First-principles data

Al2Ga2PAs3 [Fmm2], -0.75% biaxial strain in the (001) plane by r²SCAN -> energy relative to the unstrained cell 1.009 meV/atom, mean in-plane stress, positive in tension -0.981 GPa
CuCaTeF [P4/nmm], -1.5% biaxial strain in the (001) plane by DFT-LDA -> energy relative to the unstrained cell 2.620 meV/atom, mean in-plane stress, positive in tension -1.611 GPa
B3 beryllium telluride, +1.12% shear strain between [110] and [001] by GGA-PBEsol -> energy relative to the unstrained cell 0.433 meV/atom, shear stress 0.563 GPa
Zn3MgSe3Te [P3m1], +1% biaxial strain in the (11-20) plane by GGA-PBEsol -> energy relative to the unstrained cell 1.474 meV/atom, mean in-plane stress, positive in tension 0.957 GPa
Zn4Mg3O7 [R3m], +1% biaxial strain in the (0001) plane by r²SCAN -> energy relative to the unstrained cell 1.927 meV/atom, mean in-plane stress, positive in tension 2.593 GPa
TeS2 [C2], +3.6% biaxial strain in the (100) plane, other dimensions held by r2SCAN+D3(BJ) -> energy relative to the unstrained cell 13.99 meV/atom, mean in-plane stress, positive in tension 2.245 GPa
ilmenite-type zinc metatitanate, +2.4% biaxial strain in the (0001) plane by SG4 -> energy relative to the unstrained cell 13.96 meV/atom, mean in-plane stress, positive in tension 9.171 GPa
MoWNbTa [I4/mmm], -0.5% biaxial strain in the (001) plane by MACE-MPA-0 (machine-learned potential) -> energy relative to the unstrained cell 1.355 meV/atom, mean in-plane stress, positive in tension -2.594 GPa
Os2SrO6 [P-31m], +0.5% biaxial strain in the (0001) plane by r2SCAN-L -> energy relative to the unstrained cell 0.247 meV/atom, mean in-plane stress, positive in tension 1.354 GPa
Al4GaN5 [Immm], +3% uniaxial strain along [010], other dimensions held by PET-OMat-S (machine-learned potential) -> energy relative to the unstrained cell 8.865 meV/atom, uniaxial stress, positive in tension 10.12 GPa
GaZn2PN4 [I-4], +3% biaxial strain in the (001) plane by r2SCAN+D4 -> energy relative to the unstrained cell 14.22 meV/atom, mean in-plane stress, positive in tension 7.000 GPa
zircon-type LuVO4 [I41/amd], +2.4% uniaxial strain along [001] by r2SCAN+D3(BJ)-ATM+SOC -> energy relative to the unstrained cell 5.793 meV/atom, uniaxial stress, positive in tension 5.946 GPa
rocksaline MoMgN2, +4.5% biaxial strain in the (10-10) plane by rev-vdW-DF2 -> energy relative to the unstrained cell 62.06 meV/atom, mean in-plane stress, positive in tension 21.12 GPa
CrRbS2 [R3m], +1% biaxial strain in the (10-10) plane by SevenNet-l3i5 (machine-learned potential) -> energy relative to the unstrained cell 1.417 meV/atom, mean in-plane stress, positive in tension 1.030 GPa
Ga2S2Te [Cc], -3% uniaxial strain along [100] by PET-MAD-S 1.6 (machine-learned potential) -> energy relative to the unstrained cell 4.257 meV/atom, uniaxial stress, positive in tension -1.875 GPa
CoB (cobalt monoboride) [Pnma], +1.5% shear strain between [001] and [010] by HISS -> energy relative to the unstrained cell 1.346 meV/atom, shear stress 3.941 GPa
Sn7Se5Te2 [R-3m], +6.75% shear strain between [11-20] and [0001] by SevenNet-0 (machine-learned potential) -> energy relative to the unstrained cell 13.59 meV/atom, shear stress 2.221 GPa
InRb2CsBr3Cl [Pm], -1.6% biaxial strain in the (001) plane by GGA-PBEsol -> energy relative to the unstrained cell 0.996 meV/atom, mean in-plane stress, positive in tension -0.256 GPa
zinc blende aluminium nitride, +4.5% uniaxial strain along [001] by MS-B86bl -> energy relative to the unstrained cell 13.25 meV/atom, uniaxial stress, positive in tension 9.631 GPa
MoNbVP3 [R3], -1.6% biaxial strain in the (0001) plane by SevenNet-0 (machine-learned potential) -> energy relative to the unstrained cell 4.409 meV/atom, mean in-plane stress, positive in tension -3.071 GPa
rock salt zinc monoxide [Fm-3m], +5.4% shear strain between [110] and [001] by MACE-MPA-0+D3(BJ) (machine-learned potential) -> energy relative to the unstrained cell 8.042 meV/atom, shear stress 4.742 GPa
VAl3Fe6Si2 [Cmmm], -0.8% uniaxial strain along [001] by PET-OMat-S (machine-learned potential) -> energy relative to the unstrained cell 0.676 meV/atom, uniaxial stress, positive in tension -2.382 GPa
In2CdSiO6 [R3], +0.75% biaxial strain in the (0001) plane by r²SCAN -> energy relative to the unstrained cell 1.616 meV/atom, mean in-plane stress, positive in tension 2.996 GPa
monoclinic gallium monotelluride, +1.5% uniaxial strain along [010] by r2SCAN+D3(BJ) -> energy relative to the unstrained cell 1.428 meV/atom, uniaxial stress, positive in tension 0.991 GPa
Al2Te5 [Cmc2_1], +1% biaxial strain in the (001) plane by r2SCAN+D3(BJ) -> energy relative to the unstrained cell 1.135 meV/atom, mean in-plane stress, positive in tension 0.541 GPa
InCu4Mn [F-43m], +2% uniaxial strain along [110] by PET-OMat-S (machine-learned potential) -> energy relative to the unstrained cell 1.782 meV/atom, uniaxial stress, positive in tension 1.980 GPa
ZnMg3O4 [P4/mmm], -4.5% uniaxial strain along [100] by rigid-ion Morse (force field) -> energy relative to the unstrained cell 17.36 meV/atom, uniaxial stress, positive in tension -13.54 GPa
Cd2PbRb2Se4 [C2/m], +3% uniaxial strain along [010] by PET-OMat-S+D3(BJ) (machine-learned potential) -> energy relative to the unstrained cell 3.490 meV/atom, uniaxial stress, positive in tension 1.205 GPa
Ga3BP4 [R3m], -1% uniaxial strain along [0001] by r²SCAN -> energy relative to the unstrained cell 1.217 meV/atom, uniaxial stress, positive in tension -2.154 GPa
spinel dimagnesium silicate, -3% uniaxial strain along [111] by r²SCAN -> energy relative to the unstrained cell 9.364 meV/atom, uniaxial stress, positive in tension -10.33 GPa
Mo2LaSi2C [P4/mmm], +1.6% uniaxial strain along [110] by PET-OMAD-S (machine-learned potential) -> energy relative to the unstrained cell 2.355 meV/atom, uniaxial stress, positive in tension 3.056 GPa
SnGe4SSe4 [R3m], -2% uniaxial strain along [0001] by GGA-PBEsol (remark: doubtful: it relaxed to a cell whose proportions differ from the given one's by over 8%) -> energy relative to the unstrained cell 1.250 meV/atom, uniaxial stress, positive in tension -0.941 GPa